{"compound": "KCuMoCl6", "space_group": "C2/c", "method": "r2SCAN+U+rVV10 shifted to the HSE06 gap", "long-wavelength refractive index": 1.86, "high-frequency dielectric constant ε_∞": 3.48, "RI at 589 nm": 1.96, "Δn(λ → ∞)": 0.135, "birefringence at 589 nm": 0.567, "energy at which direct absorption first reaches 1 per micrometre [eV]": 1.70}